At the PBEsol level, monoclinic MgV2O6(010) (C2/m, monoclinic) (film 6.9 angstroms in thickness) shows an electron affinity of 4.87 eV.